Simulation summary

Bi3Sr2 (space group Pnna), (001) surface, 13.1 Å slab | HSEsol (remark: doubtful: it includes the strain energy of another functional's geometry) | surface energy γ: 0.66 J/m²
zinc-blende SnC, neutral antisite C on the Sn sublattice, 32-site supercell, μ_C at the C-rich limit | DFT-PBEsol | defect formation energy: 5.15 eV